{"compound": "CoRuP2", "space_group": "P21", "method": "r2SCAN", "bulk modulus B_0 [GPa]": 213}
{"compound": "RhBe2Al", "space_group": "Fm-3m", "method": "r2SCAN", "bulk modulus B_0 [GPa]": 170}
{"compound": "orthorhombic AlMg3LiTe5", "space_group": "C222", "method": "r2SCAN", "bulk modulus B_0 [GPa]": 35}
{"compound": "ScTcC2", "space_group": "R3m", "method": "r2SCAN", "bulk modulus B_0 [GPa]": 262}
{"compound": "tetragonal AlCo2Nb2Sb", "space_group": "P-4m2", "method": "r2SCAN", "bulk modulus B_0 [GPa]": 173}
{"compound": "orthorhombic Rh2Ni10Y3La2", "space_group": "Imm2", "method": "PBEsol", "bulk modulus B_0 [GPa]": 126}
{"compound": "tetragonal Hg3AgPd4", "space_group": "P4/mmm", "method": "r2SCAN", "bulk modulus B_0 [GPa]": 133}
{"compound": "monoclinic Ir2Ru2V", "space_group": "C2/c", "method": "r2SCAN", "bulk modulus B_0 [GPa]": 331}
{"compound": "CsDyS2", "space_group": "P63/mmc", "method": "r2SCAN+rVV10", "bulk modulus B_0 [GPa]": 48}
{"compound": "orthorhombic Cu2BiSbSe2S2", "space_group": "Pmn21", "method": "r2SCAN+D4", "bulk modulus B_0 [GPa]": 51}
{"compound": "tetragonal Ir2ScBa2O2", "space_group": "I4/mmm", "method": "r2SCAN", "bulk modulus B_0 [GPa]": 84}
{"compound": "orthorhombic MoB2O6", "space_group": "Pbcm", "method": "r2SCAN+U+rVV10", "bulk modulus B_0 [GPa]": 41}
{"compound": "Li18CaMg2Hf6Zr6N24", "space_group": "P-3m1", "method": "r2SCAN", "bulk modulus B_0 [GPa]": 152}
{"compound": "tetragonal ZrScAsP", "space_group": "P4/nmm", "method": "r2SCAN+rVV10", "bulk modulus B_0 [GPa]": 117}
{"compound": "orthorhombic Pd3Ni3Mo2W", "space_group": "Pbcm", "method": "r2SCAN", "bulk modulus B_0 [GPa]": 251}
{"compound": "orthorhombic PuTl2O4", "space_group": "Pbam", "method": "r2SCAN", "bulk modulus B_0 [GPa]": 39}
{"compound": "PdTeO4", "space_group": "Cmmm", "method": "r2SCAN", "bulk modulus B_0 [GPa]": 191}
{"compound": "C14 Al2Zr", "space_group": "P63/mmc", "method": "r2SCAN", "bulk modulus B_0 [GPa]": 122}
{"compound": "monoclinic Zn7Hg7GdLiSe8S8", "space_group": "Cm", "method": "r2SCAN+rVV10", "bulk modulus B_0 [GPa]": 59}
{"compound": "orthorhombic WB2O6", "space_group": "Pmn21", "method": "r2SCAN", "bulk modulus B_0 [GPa]": 25}
{"compound": "orthorhombic InRu2Th2", "space_group": "Cmmm", "method": "PBEsol", "bulk modulus B_0 [GPa]": 103}
{"compound": "monoclinic PtNiW", "space_group": "C2/c", "method": "r2SCAN", "bulk modulus B_0 [GPa]": 293}
{"compound": "triclinic N4H15CuAl4F16", "space_group": "P1", "method": "r2SCAN+rVV10", "bulk modulus B_0 [GPa]": 54}
{"compound": "tetragonal ZnSbAsO6", "space_group": "P42nm", "method": "r2SCAN+rVV10", "bulk modulus B_0 [GPa]": 213}
{"compound": "rhombohedral Zr7C6", "space_group": "R-3", "method": "PBEsol", "bulk modulus B_0 [GPa]": 201}
{"compound": "trigonal Sn2ZrS6", "space_group": "P-31m", "method": "r2SCAN+rVV10", "bulk modulus B_0 [GPa]": 33}
{"compound": "trigonal HfSb6SiTe12", "space_group": "P3m1", "method": "r2SCAN+rVV10", "bulk modulus B_0 [GPa]": 30}
{"compound": "BaSrBiTaO6", "space_group": "Pc", "method": "r2SCAN", "bulk modulus B_0 [GPa]": 115}
{"compound": "cubic In3Pt4Zr4Te", "space_group": "P-43m", "method": "r2SCAN", "bulk modulus B_0 [GPa]": 136}
{"compound": "monoclinic Ta8N13", "space_group": "C2/m", "method": "r2SCAN", "bulk modulus B_0 [GPa]": 263}
{"compound": "rhombohedral RhAuS2", "space_group": "R-3m", "method": "r2SCAN+rVV10", "bulk modulus B_0 [GPa]": 121}
{"compound": "hexagonal MoK3O5", "space_group": "P63mc", "method": "r2SCAN+U", "bulk modulus B_0 [GPa]": 27}